First-principles data

compound & space group & method & result \\
\hline
Cs$_2$GeH$_4$ & P2$_1$/m & r2SCAN+rVV10 & b-axis hole mass m$_h$,b 5.6 m₀; hole effective mass perpendicular to the ab plane 12 m₀; m$_h$* along a 25 m₀ \\
arsenic(V) chloride & Pmmn & r2SCAN+rVV10 & b-axis hole mass m$_h$,b 2.0 m₀; m$_h$* along a 8.8 m₀; c-axis hole effective mass 9.5 m₀ \\